Ni(tmeda)Cl adsorbed on Al-terminated NiAl(100), tmeda: tetramethylethylenediamine; rev-vdW-DF2; internal C-C bond length of the adsorbate: 1.52 angstrom; Ni–Cl bond length in the adsorbate: 2.47 angstrom
Ni in the symmetric tilt Σ3(111)/[1-10] GB of fcc Al, area per solute atom of 0.83 nm²; RPBE (remark: the same calculation in r2SCAN missed its lab check; may depend on the cell's size); lowest segregation energy, referenced to a substitutional site in bulk Al (negative values favour segregation): 0.00 eV
N(CH3)2(ads) → CH3NCH2(ads) + H(ads) on Mo3Si(110) (Si termination, O precoverage 11.8 nm⁻²), supercell area of 1.35 nm²; harmonic transition-state theory on RPBE//rev-vdW-DF2 (remark: the surface itself rearranges; the layer has a lower arrangement that the search missed); log10(k1/s⁻¹), forward step, T = 200 °C: 2.6; log10(k1/s⁻¹), forward step, T = 300 °C: 4.3; log10(k1/s⁻¹), forward step, T = 400 °C: 5.5
Ag in Fm-3m, shear plane (001), shear direction [110], remaining stresses zero; r2SCAN (remark: past the first instability in r2SCAN); minimum eigenvalue of the acoustic tensor at 14% shear strain: -1.3 GPa; minimum eigenvalue of the acoustic tensor at 17.5% shear strain: -4.9 GPa
pre-reaction complex of the gas-phase protolysis VCl4 + (CH3)2NNH2 → V(CH3N(CH3)NH)Cl3 + HCl, doublet state; PBE0-D3(BJ)//ωB97X-D3(BJ) (remark: not checked against measurements); enthalpy minus the summed enthalpies of the isolated reactants, all at 298 K: -74.7 kJ mol⁻¹
MoOCl3* → MoOCl2* + Cl* on Mo(110) precovered with 14.3 Al/nm², supercell area of 1.12 nm²; harmonic transition-state theory on optB88-vdW//rev-vdW-DF2 (remark: the same calculation in rev-vdW-DF2 missed its lab check on clean surfaces' barriers; may be too fast, as any rise to the separated fragments isn't counted); log10 of the reactive sticking coefficient at 300 °C: 0.0
Zn diffusion in bulk hcp Ru; PBEsol (remark: the same calculation in r2SCAN missed its lab check); activation enthalpy of diffusion, including any defect formation enthalpy: 4.98 eV
tungsten nitride (WN) in Pm-3m, interstitial He atom, preferred site, He with 6 neighboring N, referenced to gas-phase He; r2SCAN (remark: not checked against measurements); solution energy without ZPE correction: 1.52 eV; ZPE-corrected solution energy: 1.65 eV
m-HfO2, F incorporated on the O sublattice next to Sc incorporated on the Hf sublattice, charge +1, spin 1/2, on the O site with 3 Hf at a mean 2.08 Å, about C1 symmetry, nucleus: O with 3 Hf at 2.05 to 2.12 Å, 2.72 Å from the atom with the most spin; DD-PBE0 on HSE06 geometries; ¹⁷O isotropic hyperfine coupling constant: -4.12 MHz; ¹⁷O anisotropic hfi parameter (A∥ − a)/2: -7.29 MHz; ¹⁷O quadrupolar coupling constant CQ: 0.69 MHz; Voronoi spin population of the atom: 0.041 electrons
amorphous mixed oxide of indium, gallium and zinc in the atomic proportions 10:1:1, O atom (bonded to 2 In and 1 Zn; to 3 In and 1 Zn without the defect; 3.59 Å from the defect) at interstitial H (charge -1; as a hydroxyl; nearest metals In at 2.5 Å, In at 2.6 Å, In at 2.7 Å, In at 2.7 Å and In at 3.0 Å); HSE06 on r²SCAN geometries (remark: such values missed their lab check; a learned potential made the glass; it may ionize in a larger cell; metals trap two of the electrons, and in HSE06 such forms are almost never as stable as charge +1; includes a lasting rearrangement of the glass); ¹⁷O C_Q: 1.80 MHz
diamond cubic Si, Ga at a substitutional site next to Te at a substitutional site, charge 0, spin 1/2, about C3v symmetry, nucleus: Si with 4 Si at 2.36 Å, 4.48 Å from the atom with the most spin, mean of 3 alike, the lower in isotropic coupling's size of 2 such; r²SCAN on HSE06 geometries (remark: the cell is far too small for this state; sensitive to the k-mesh; the isotropic part lacks core polarization); ²⁹Si a_iso: -13.1 MHz; anisotropic ²⁹Si hyperfine constant b (A∥ = a + 2b): -0.17 MHz
free-standing wurtzite (P6_3mc) AlN(0001) slab with 6 cation layers, adsorption of NH2⁻ at the positive polar face and H⁺ at the opposite face, each at an areal density of 3 per 33 Å², 2×2 cell; PBEsol on r²SCAN+rVV10 geometries (remark: not checked against measurements; the bare film is only metastable); NH3 uptake energy of the bare film, normalised to the number of charge pairs placed on its faces (negative if favourable): -4.248 eV
titanium silicide (TiSi) in Pnma, Sb incorporated on the Ti sublattice, chemical-potential range limited by precipitation of the pure elements or by vacancies forming spontaneously, without other compounds as competing phases; r2SCAN (remark: not checked against measurements); solution energy of Sb under Ti-rich conditions, relative to bulk Sb: 5.39 eV; solution energy of Sb under Si-rich conditions, relative to bulk Sb: 3.78 eV
clean Cu(111), Zr atom (bonded to 4 N, and to Cu of the surface) of intact adsorbed Zr(NEtMe)4, 0.67 nm⁻² coverage; RPBE ΔSCF on r²SCAN+rVV10 geometries (remark: its lab check passed, but had no case like this; its calibration, in a metal, may not carry over; less sure for a transition metal in a compound); Zr 3d5/2 binding energy (referenced to the Fermi level, calibrated to one measured line): 180.38 eV
N-terminated ε-TaN(10-11) surface with one N atom 4.8 Å below it replaced by Cu; rev-vdW-DF2; height of the copper atom over the uppermost atoms of the pristine surface: -4.68 angstrom; off-site displacement of Cu: 0.15 angstrom; r(Cu–nearest Ta): 2.26 angstrom; Cu Bader charge: -0.92 e; maximum host-atom displacement Δr_max: 0.28 angstrom
Nb7B4C4 in Immm, r2SCAN structure, axes a < b < c; r2SCAN; vF (Fermi-surface average): 5.92 ×10⁵ m/s
gaseous WSF4, name: tetrafluorosulfidotungsten; binary-encounter-Bethe (BEB) theory on G0W0 levels//ωB97X-D3(BJ) (remark: not checked against measurements); maximum of the total ionization cross section σ_ion(E) for electron collisions: 11.9 Å²; electron ionization (EI) cross-section peak energy: 98 eV
α-cristobalite SiO2(101) with 4.9 single silanols per nm², reaction O-Zr(MeCp)2(OMe)* + NH3 → O-Zr(MeCp)2(NH2)* + MeOH (co-reactant's ligand exchange; following O-H* + Zr(MeCp)2Me(OMe) → O-Zr(MeCp)2(OMe)* + CH4; the grafted Zr is bonded to one O of the surface), 1.63 nm² cell; HSE06-D3(BJ)//r²SCAN+rVV10 with a ωB97M-V cluster correction (remark: not checked against measurements); pre-reaction adsorption energy (negative = energetically favorable): -0.43 eV; net energy change from isolated reactants to isolated products: 0.78 eV; reaction energy ΔE from non-interacting reactants to adsorbed products, desorption not included: -0.05 eV; energy of desorption of the volatile reaction product: 0.82 eV
the gas-phase silylation MgCp2 + SiH4 → Mg(SiH3)Cp + CpH; ωB97M-V//ωB97X-D3(BJ); Eckart tunnelling correction κ for the highest-energy TS at 100 °C: 2.6; Eckart tunnelling correction κ for the highest-energy TS at 200 °C: 1.8; Eckart tunnelling correction κ for the highest-energy TS at 300 °C: 1.5; Eckart tunnelling correction κ for the highest-energy TS at 400 °C: 1.3
single H substituting for one O in amorphous In–Sn oxide of composition In:Sn = 5:1, Fermi energy set to the CBM, with respect to ½O2 and ½H2; HISS (remark: a learned potential made the glass; not checked against measurements); std. dev. of formation energy over sites, q = +1: 0.53 eV
Si(OH)2F–OSi(OH)3 + H3O⁺(aq) (Si–O acid hydrolysis, SiO2 cluster model), with 4 extra explicit water molecules and 1 M etchant, via an associative route; PBE0-D3(BJ)/SMD//B3LYP-D4 (remark: this method missed its lab check; probably too high, as the hydronium must stay beside the bond); ΔG(separated reactants → reactant complex) at 25 °C: 6.4 kJ mol⁻¹; Gibbs free energy of the first transition state (Si-O bond formation) relative to the separated reactants at 25 °C: 45.8 kJ mol⁻¹; G(INT2, adduct) − G(separated reactants) at 25 °C: 53.0 kJ mol⁻¹; free energy of the third activated complex (H transfer) relative to the sum of the individual reactant free energies at 25 °C: 62.9 kJ mol⁻¹; Gibbs free energy of the third intermediate (adduct) relative to the separated reactants at 25 °C: 62.9 kJ mol⁻¹; G_rel of the 4th TS (Si–O bond-breaking step, 25 °C, separated reactants as reference): 63.7 kJ mol⁻¹
monoclinic ZrO2 in P21/c, Cl on O's site next to interstitial F, charge -1, spin 1/2, on the O site with 3 Zr at a mean 2.09 Å, about C1 symmetry, nucleus: F with 3 Zr at 2.14 to 2.56 Å and 1 O at 2.29 Å, part of the defect, 3.37 Å from the atom with the most spin; r²SCAN on HSE06 geometries (remark: in a test radical the isotropic part was over 25% off the all-electron value); a_iso(¹⁹F): 18.2 MHz; axial component b of the fluorine-19 hyperfine interaction (A∥ = a_iso + 2b): 5.89 MHz
amorphous In-Ga-Zn oxide (In:Ga:Zn = 2:1:2), O atom (bonded to 2 In, 1 Ga and 1 Zn; 3.31 Å from the defect) at interstitial H (charge -1; as a hydroxyl; nearest metals Zn at 2.4 Å, Zn at 2.5 Å, In at 2.7 Å, In at 2.9 Å and In at 3.0 Å); HSE06 on r²SCAN geometries (remark: such values missed their lab check; a learned potential made the glass; it may ionize in a larger cell; metals trap two of the electrons, and in HSE06 such forms are almost never as stable as charge +1; includes a lasting rearrangement of the glass); ¹⁷O C_Q: -3.78 MHz
sapphire (Al2O3), Y incorporated on the Al sublattice next to Zn incorporated on the Al sublattice, charge -1, atom: Y with 6 O at 2.04 to 2.33 Å, part of the defect; r²SCAN ΔSCF (remark: such values missed their lab check, which had only other elements); ΔEB(Y 3d) relative to Y_Al (q = 0): -0.53 eV; initial-state term of ΔEB(Y 3d) (reference: Y on the Al site, defect charge 0): -0.55 eV; final-state relaxation contribution to the Y 3d BE shift (reference: Y on the Al sublattice at charge 0): 0.02 eV
wurtzite GaN, Cd incorporated on the Ga sublattice next to F incorporated on the N sublattice, charge 0, spin 1/2, about C1 symmetry, nucleus: N with 4 Ga at 1.93 to 1.95 Å, 1.94 Å from the atom with the most spin, the higher in isotropic coupling's size of 2 such; HSE06 (remark: this charge is never the stable one); isotropic part of the nitrogen-14 hyperfine tensor: 34.8 MHz; ¹⁴N anisotropic hyperfine constant b (A∥ = a + 2b): 3.41 MHz; ¹⁴N nuclear quadrupole coupling constant: -0.18 MHz; asymmetry parameter η: 0.88; Voronoi spin population of the atom: 0.077 electrons; Ns↑ − Ns↓ in the atom's PAW sphere: 0.012 electrons
ZrSiO4 in I41/amd, vanadium (V, which isn't a vacancy) on Zr's site; r2SCAN; dNN(V–O) at q = -1: 2.03 angstrom; displacement of V from the lattice site in charge state -1: 0.19 angstrom; dNN(V–O) at q = -2: 2.12 angstrom; displacement of V from the lattice site in charge state -2: 0.31 angstrom
Ge(110), with one H on each top Ge atom, etch step (*Ge)(*GeH)2Ge• + BCl3(g) → (*Ge)(*GeH)2GeCl + BCl2(g) (the dangling bond taking Cl from BCl3), 1.36 nm² cell; r²SCAN+rVV10; Ge-Cl distance at the transition state (a bond that the reaction forms): 2.24 Å; chlorine–boron separation in the transition state for the bond that breaks: 2.58 angstrom
intermediate in the gas-phase ligand-exchange reaction RhHF5 + SiH4 → RhH2F4 + SiH3F, quartet, reactive bonds: old Rh-F and new Si-F only; PBE0-D3(BJ)//ωB97X-D3(BJ) (remark: not checked against measurements; a species has a lower, rearranged form); enthalpy minus the summed enthalpies of the isolated reactants, all at 298 K: -209.7 kJ mol⁻¹
Ga/Ta(110) (single adatom); transition-state theory on RPBE with r²SCAN+rVV10's prefactor (remark: the same calculation in r2SCAN+rVV10 missed its lab check on barriers); adatom hop rate per path along the easy diffusion direction at 25 °C: 2.4e+07 s⁻¹; adatom hop rate per path along the easy diffusion direction at 100 °C: 2.6e+08 s⁻¹; adatom hop rate per path along the easy diffusion direction at 250 °C: 4.1e+09 s⁻¹; adatom hop rate per path along the easy diffusion direction at 400 °C: 1.9e+10 s⁻¹
cation–anion codoped Pca2₁ ZrO2 (Al on 3.12% of cation sites, H on 1.56% of anion sites), zero stress, one Zr31AlO63H special quasirandom structure (SQS); r²SCAN+rVV10; cell volume divided by the number of cation sites: 33.66 Å³; mean polar displacement of the anions from their fluorite sites: 0.274 angstrom
the reaction Ir(cyclo[CH2CHCHCHCHCH])(MeCp)* → Ir(MeCp)* + cyclo[CH2CHCHCHCHCH]* on Ir(100); harmonic transition-state theory on r²SCAN+rVV10//rev-vdW-DF2 (remark: the same calculation in rev-vdW-DF2 missed its lab check on barriers; a bond is so stretched that an adsorbate may be little more than its pieces; an adsorbate's ring lies on the surface, and has nearly left its metal; the barrier may be too low, as DFT didn't follow the whole path); log10(k1/s⁻¹), forward step, T = 200 °C: 7.9; log10(k1/s⁻¹), forward step, T = 300 °C: 8.7; log10(k1/s⁻¹), forward step, T = 400 °C: 9.3
amorphous mixed oxide of indium, gallium and zinc in the atomic proportions 1:4:1, O atom (bonded to 2 Ga; 2.99 Å from the defect) at an O vacancy holding one H (charge -1; as H on metal; the missing O was bonded to 2 Ga and 1 Zn; nearest metals Ga at 1.3 Å, Ga at 1.7 Å, Zn at 2.1 Å, Ga at 3.0 Å and Ga at 3.5 Å); r2SCAN (remark: such values missed their lab check; a learned potential made the glass; metals trap two of the electrons, and in HSE06 such forms are almost never as stable as charge +1); ¹⁷O C_Q: -5.02 MHz; electric field gradient asymmetry parameter: 0.82